DFT results

cleavage of hydrogen from surface-bound CHOH, with HCO and H both staying adsorbed, on θ-CuAl2(001) terminated by aluminum was studied in rev-vdW-DF2 (remark: not checked against measurements), where its reaction energy E_rxn, non-interacting separate adsorbates equals -0.43 eV.
Within r2SCAN-D4//rev-vdW-DF2, solid Zr(C5Me5)(BH4)2Cl (molecular crystal, space group P21/c, 4 formula units per primitive cell) (remark: the same calculation in rev-vdW-DF2 missed its lab check on differences between like compounds) is found to have an E_sub (no ZPE or thermal corrections) of 92.4 kJ/mol, a Δ_subH at 298 K (approximated by static Δ_subE − 2RT) of 87.5 kJ/mol and a dispersion component (D4) of the static energy of sublimation of 56.1 kJ/mol.
One Kr atom in OSG network (SiCOH) of composition Si32C16O48H32 whose bridging units are 25% CH2 (transition-state geometry, one cell's bottleneck, ring composition 8 Si, 2 C, 6 O, center 1.7 Å from the nearest unperturbed host atom, shortest guest–host distance 2.77 Å (Kr–H)) was studied in r2SCAN+rVV10 (remark: the glass is a bond-switching model), where its QTAIM charge of Kr equals 0.02 e, its maximum atomic displacement of the glass equals 1.33 Å and its glass strain energy equals 0.62 eV.
Si on As's site at the As core of the 90° Shockley partial in GaAs [F-43m] (Burgers vector 1/6⟨112⟩, line along ⟨110⟩, glide plane (111), core structure: glide set, with the double-period reconstruction, one defect per 16.0 Å of line) was studied in HSE06 on r2SCAN geometries (remark: not checked against measurements), where its most stable charge state at the dislocation core with the Fermi level at mid-gap equals -1 e and its thermodynamically stable defect charge state in bulk, midgap Fermi level equals -1 e.
MoO2Cl2 adsorbed on a full inhibitor layer of methoxytrimethylsilane (bound by SiMe3(OMe) → SiC4H11O* + ½ H2; 2.6 per nm²), less one molecule per cell, on clean Mo(110) surface (surface cell area 1.54 nm²) was studied in optB88-vdW//r2SCAN+rVV10 (remark: not checked against measurements), where its non-dissociative adsorption energy (negative if bound) equals -5.11 eV.
Within scalar-relativistic CCSD(T), an isolated pair of neutral Cr and Fe atoms (lowest electronic state found, relative to the separate atoms) (remark: not checked against measurements; less sure, as one determinant describes the pair poorly) is found to have an interaction energy ΔE_int at 1.1 Å of 29.79 eV, an interaction energy ΔE_int at 1.2 Å of 15.78 eV, an interaction energy ΔE_int at 1.3 Å of 8.246 eV, an interaction energy ΔE_int at 1.4 Å of 4.233 eV, an interaction energy ΔE_int at 1.5 Å of 2.678 eV and an interaction energy ΔE_int at 1.6 Å of 1.343 eV.
the gas-phase dissociative ionization e⁻ + Nb(OEt) → Nb + OEt⁺ (rearranged) + 2 e⁻ was studied in B2GP-PLYP-D3(BJ)//ωB97X-D3(BJ) (remark: not checked against measurements), where its thermochemical reaction threshold ΔE(0 K) equals 10.61 eV.
A substitutional lanthanum impurity at the aluminum site in α-Al2O3 [R-3c, no. 167] (charge +2, spin 1, about C1 symmetry, nucleus: La with 10 O at 2.13 to 3.02 Å, part of the defect, 4.14 Å from the atom with the most spin) was studied in r2SCAN on HSE06 geometries (remark: the isotropic part lacks core polarization), where its ¹³⁹La Fermi contact hyperfine coupling equals 63.8 MHz and its axial component T of the ¹³⁹La A-tensor (A∥ = a_iso + 2T) equals 21.9 MHz.